| Crystal | Method | γ_int [J/m²] |
|---|---|---|
| film of AuAl2 on In2AsP(110) | r2SCAN meta-GGA | 0.632 |
| film of Ni2Si on InAlAs2(001) | r2SCAN meta-GGA | 1.49 |
| film of Sn on GaP(001) | r2SCAN meta-GGA | 0.539 |
| Tb on AlSb(001) | r2SCAN meta-GGA | -1.78 |
| film of Re on ZnTe(110) | r2SCAN meta-GGA | 1.71 |
| film of Rh2Si on InAlP2(110) | r2SCAN meta-GGA | 0.488 |
| NiGe on AlGaSb2(001) | r2SCAN meta-GGA | 0.781 |
| YSi on InAs(001) | r2SCAN meta-GGA | -0.500 |
| film of Y on Ga2AsP(001) | r2SCAN meta-GGA | -3.61 |
| film of Pt2Ge on BAs(001) | r2SCAN meta-GGA | 0.394 |
| film of Ag on Ga2AsSb(001) | r2SCAN meta-GGA | 0.645 |
| film of Ga on SiGe(001) | r2SCAN meta-GGA | 0.692 |
| film of Pb on CdS(0001) | r2SCAN meta-GGA | 0.216 |
| film of Al on Cd2SeTe(110) | r2SCAN meta-GGA | 0.664 |
| film of V3Si on Si(001) | r2SCAN meta-GGA | 1.24 |
| film of ZrGe on Si(111) | r2SCAN meta-GGA | 0.865 |